Computed values

r2SCAN predicts that an O atom (bonded to 2 In and 1 Ga; 2.75 Å from the defect) at interstitial H (charge -1; as H on metal; nearest metals In at 1.8 Å, Zn at 1.9 Å, Ga at 2.3 Å, In at 2.6 Å and In at 3.5 Å) in amorphous oxide with a metal composition of In:Ga:Zn = 2:3:1 (remark: not checked against measurements; a learned potential made the glass; usually not the lowest form at this charge; includes a lasting rearrangement of the glass; without the cell's charged background, about 0.2 eV higher per unit of positive charge; with the core hole its sign may differ) has an O 1s XPS binding energy shift (initial-state approximation) referenced to the mean of all O sites in the defect-free film of -0.08 eV and an O 1s binding energy shift in the initial-state approximation, relative to the same atom without the defect of 0.35 eV.

rev-vdW-DF2 gives Nb on Mo's site beside Cl on S's site in free-standing monolayer 2H-MoS2 (remark: not checked against measurements) a formation energy when neutral (from bcc Nb, Cl2 gas, bcc Mo and α-S) of -0.88 eV.

r2SCAN predicts that an O atom (bonded to 1 In and 2 Ga; 2.70 Å from the defect) at an O vacancy holding two H (charge 0; as two H on metals; the missing O was bonded to 2 Ga and 1 Zn; nearest metals Zn at 1.7 Å, Ga at 1.9 Å, Ga at 2.1 Å, Ga at 3.1 Å and Zn at 3.3 Å) in amorphous oxide with a metal composition of In:Ga:Zn = 1:2:1 (remark: such values missed their lab check; a learned potential made the glass) has an electric quadrupole coupling constant C_Q of the O-17 nucleus of 5.63 MHz and a η (EFG) of 0.49.

HSE06 gives the calcium–boron complex (Ca_Al–B_Al) in aluminum nitride (charge +1, spin 1, about C1 symmetry, nucleus: B with 3 N at 1.45 to 1.54 Å, part of the defect, 2.82 Å from the atom with the most spin) a nuclear quadrupole coupling constant of ¹¹B of 3.48 MHz, a quadrupole asymmetry parameter of 0.25, a net spin within the atom's Voronoi cell of -0.001 electrons and a site-projected net spin of p character (PAW sphere) of -0.004 electrons.

harmonic transition-state theory on optB88-vdW//rev-vdW-DF2 predicts that the reaction Rh(acac)(cod)* → Rh(cod)* + acac* on Rh(111) precovered with 11.4 Al per nm² (1.57 nm² cell, acac: acetylacetonate, cod: 1,5-cyclooctadiene) (remark: the same calculation in rev-vdW-DF2 missed its lab check on clean surfaces' barriers; the layer has a lower arrangement that the search missed; the search may have missed a lower arrangement of the layer; may be too fast, as any rise to the separated fragments isn't counted) has a log10 of the reactive sticking probability at 300 °C of 0.0.

HSE06 gives P on Cd's site in Mg3CdTe4 (P-43m) (an ordered alloy) (remark: spin-orbit coupling matters here, and is left out; a charge may not be stable; the host's gap may be too narrow) a (2+/+) thermodynamic transition level above the valence band edge of 0.22 eV, a (2+/+) thermodynamic transition level below the conduction band edge of 2.53 eV, a (+/0) thermodynamic transition level above the valence band edge of 1.51 eV, a (+/0) thermodynamic transition level below the conduction band edge of 1.24 eV, a (0/-) thermodynamic transition level above the valence band edge of 1.52 eV and a (0/-) thermodynamic transition level below the conduction band edge of 1.24 eV.

r2SCAN+rVV10 gives an N atom (in C12H33HfN4, which has no bond to the surface; bonded to 2 C and Hf; one of 3 alike) of reacted Hf(NEtMe)4 (turned into C12H33HfN4 (with H from the slab, with no bond to the surface)) on H_fcc/Ru(0001) at θ_H = 1 (coverage 0.63 per nm²) (remark: other products may be lower) a shortest N–C bond of 1.45 Å, a max. N-C bond distance of 1.46 Å, a N–Hf bond length of 1.99 Å and a height above the topmost non-hydrogen atom of the adsorbate-free surface of 5.1 Å.

r2SCAN+rVV10 predicts that ZrCl4 adsorbed on the bare a-Al2O3 surface (a = amorphous) (coverage 0.90 per nm², intact) (remark: one small patch, and a learned potential made the glass; at best metastable, as a reacted form is lower in r2SCAN+rVV10) has a net charge of the adsorbed species by Bader partitioning of -0.23 e and a vacuum level shift upon adsorption of 0.50 eV.

TASK predicts that a missing oxygen atom near the interface of o-HfO2(100) on a-SiO2 (3.0 Å into the orthorhombic HfO2 from interface 1, at a site bonded to 4 Hf) (remark: one site in one model; a metastable level in HSE06; the same calculation in HSE06 missed its lab check) has an ε(0/-1) − E_VBM (orthorhombic HfO2) of 5.08 eV and an ε(-1/-2) − E_VBM (orthorhombic HfO2) of 4.88 eV.

LAK with a full core hole on r2SCAN geometries predicts that an O atom (of a hydroxyl; neighbours Zn at 2.07 Å (which has 5 O), In at 2.23 Å (6 O), In at 2.30 Å (6 O); H at 0.986 Å; 0.99 Å from the defect) at interstitial H (charge +1; as a hydroxyl; nearest metals In at 2.3 Å, Zn at 2.5 Å, In at 2.6 Å, Zn at 3.0 Å and In at 3.1 Å) in amorphous In-Ga-Zn oxide (In:Ga:Zn = 2:1:3) (1 eV broadening, energy scale calibrated to ZnO's measured peak) (remark: such values missed their lab check; a learned potential made the glass) has a rising-edge energy at 0.25 Mb in the O K-edge absorption spectrum of 533.84 eV, an O K-edge XAS centroid (528–548 eV) of 539.01 eV, an energy position of peak 1 of 2 in the O K-edge X-ray absorption near-edge structure of 536.3 eV and an energy of the 2nd of 2 peaks in the O K-edge XANES of 539.2 eV.

HISS predicts that an iron-on-silicon substitution in zinc-blende silicon carbide (net spin 4 μB at charge 0 and 5 μB at charge -1) (remark: such values missed their lab check) has a vertical transition energy for radiative electron capture, initial charge state 0 of 1.33 eV, a vertical optical ionization energy, electron to the conduction band, initial charge state -1 of 1.97 eV, a vertical PL energy, valence band hole captured by the defect at q = -1 of 0.79 eV and a Franck-Condon photoionization energy for hole release from charge 0 of 1.42 eV.

ωB97M-V//ωB97X-D3(BJ) gives the gas-phase abstraction HfI4 + GeH3 → HfI3 + GeH3I (remark: this method missed its lab check on transition metals' reaction enthalpies; strong spin-orbit coupling is left out) an enthalpy change from reactants to products at 298 K of 61.1 kJ/mol, a reaction Gibbs energy Δ_rG at 100 °C and 1 bar of 51.9 kJ/mol, a reaction Gibbs energy Δ_rG at 200 °C and 1 bar of 48.8 kJ/mol, a reaction Gibbs energy Δ_rG at 300 °C and 1 bar of 45.6 kJ/mol and a reaction Gibbs energy Δ_rG at 400 °C and 1 bar of 42.4 kJ/mol.

transition-state theory on r2SCAN+rVV10 predicts that a single Pd adatom on Au(100) (remark: this method missed its lab check on barriers; the prefactor is assumed, and may be tenfold off) has an exchange rate per path with a surface atom at 25 °C of 1.8e+06 s⁻¹, an exchange rate per path with a surface atom at 100 °C of 3.2e+07 s⁻¹, an exchange rate per path with a surface atom at 250 °C of 8.7e+08 s⁻¹ and an exchange rate per path with a surface atom at 400 °C of 5.4e+09 s⁻¹.

PBEsol on HSE06 geometries predicts that the nitrogen–boron complex (N_O–B_Mg) in magnesia (charge -1, spin 1/2, about Cs symmetry, nucleus: O with 5 Mg at 1.95 to 2.05 Å, 2.81 Å from the atom with the most spin) (remark: this charge is never the stable one) has a ¹⁷O isotropic hyperfine coupling constant of -36.0 MHz, an anisotropic ¹⁷O hyperfine coupling constant b (A∥ = a + 2b) of -3.88 MHz, a quadrupolar coupling constant χ of oxygen-17 of 1.47 MHz and a net spin within the atom's Voronoi cell of 0.036 electrons.

r2SCAN gives a regular O atom (as a self-trapping site) near the interface of SiO2 on the polar faces of 4H-SiC (1.0 Å into the amorphous SiO2 from interface 1, the Si face, (0001), of 4H-SiC against SiO2, at a site bonded to 2 Si, Fermi level at the VBM of 4H-SiC) (remark: one site in one model; not checked against measurements) a formation energy from the neutral site as built, charge 0 of 0.00 eV.

RPBE ΔSCF on r2SCAN+rVV10 geometries gives a surface Ta atom (bonded to 10 Ta, and to O of the adsorbate; level with the adsorbate-free surface's top heavy atom; one of 2 alike) beside intact adsorbed acetic acid on pristine tantalum (110) substrate (coverage 0.81 per nm²) (remark: at best metastable, as a reacted form is lower) a Ta 4f7/2 core-level binding energy (CLBE, Fermi-level reference, aligned to one measured peak) of 22.20 eV and a ΔE_B(Ta 4f7/2) relative to the substrate line of 0.64 eV.